Calculated properties

Calculations on a surface Hf atom (bonded to 4 O and 2 F, and to O of the adsorbate; 1.0 Å below the adsorbate-free surface's top heavy atom) beside intact adsorbed EtOH on fluorinated monoclinic HfO2(001), with 7.6 bridging F per nm² (coverage 0.95 per nm²) with r2SCAN ΔSCF on r2SCAN+rVV10 geometries (remark: its lab check passed, but had no case like this; one of several forms of this termination; the surface is metastable, as it has a lower form; its calibration, in a metal, may not carry over; less sure for a transition metal in a compound) yield a Hf 4f7/2 binding energy (referenced to the vacuum level of the adsorbate-free surface, calibrated to one measured line) of 22.69 eV.
Calculations on a Hf atom (bonded to 3 N and C, and to 3 Mo of the surface) of intact adsorbed HfCp(NMe2)3 on clean Mo(110) (coverage 0.89 × 10¹⁴ cm⁻²) with r2SCAN ΔSCF on r2SCAN+rVV10 geometries (remark: its lab check passed, but had no case like this; partly dissociated, with a bond stretched by over 18%; its calibration, in a metal, may not carry over; less sure for a transition metal in a compound) yield a Hf 4f7/2 BE (vs. EF, one-point calibration to experiment) of 15.09 eV.